DFT results

[PBEsol+SOC] PuSi (space group Pnma, no. 62): density of states within about 0.2 eV of the Fermi level = 3.024 states/eV per atom, largest spin moment on one atom = 4.768 μB, largest orbital moment on one atom, in size = 2.443 μB
[DFT-HSE06] VW3 (space group Fm-3m), (110) surface, 6.6 Å film (remark: doubtful): density of states within about 0.2 eV of the Fermi level = 0.596 states/eV per atom
[mTASK] Sn3CuAu2 (space group C2/m, no. 12), (100) surface, 19.5 Å thick: density of states within about 0.2 eV of the Fermi level = 0.323 states/eV per atom
[HISS] Fe2CoNi (space group R3m), (11-20) surface, 3.7 Å film: density of states within about 0.2 eV of the Fermi level = 0.145 states/eV per atom, spin polarisation near the Fermi level = 30.95 %, largest spin moment on one atom = 3.285 μB
[HISS] CoNb8 (space group I4/mmm, no. 139), (100) surface, 14.4 Å thick: density of states within about 0.2 eV of the Fermi level = 0.713 states/eV per atom, spin polarisation near the Fermi level = 4.11 %, largest spin moment on one atom = 1.896 μB
[DFT-r2SCAN] Sc3NiCu2 (space group Cmmm), (010) surface, 20.2 Å film: density of states within about 0.2 eV of the Fermi level = 0.730 states/eV per atom
[DFT-r2SCAN] Bi2Ag2Ba (space group P21/m, no. 11): density of states within about 0.2 eV of the Fermi level = 0.350 states/eV per atom
[DFT-r2SCAN] InCuO3 (space group R3m, no. 160): density of states within about 0.2 eV of the Fermi level = 0.348 states/eV per atom
[DFT-HSE06] Zr2HfN (space group Immm, no. 71), (010) surface, 6.6 Å thick: density of states within about 0.2 eV of the Fermi level = 0.546 states/eV per atom
[HSE12s] Y5SnS4 (space group I4/m), (001) surface, 11.2 Å film: density of states within about 0.2 eV of the Fermi level = 0.279 states/eV per atom
[DFT-PBEsol] InIr2U2 (space group P4/mbm, no. 127), (100) surface, 7.6 Å thick: density of states within about 0.2 eV of the Fermi level = 2.322 states/eV per atom, spin polarisation near the Fermi level = 54.70 %, largest spin moment on one atom = 1.885 μB
[DFT-r2SCAN] V7Ru (space group I4/mmm): density of states within about 0.2 eV of the Fermi level = 1.095 states/eV per atom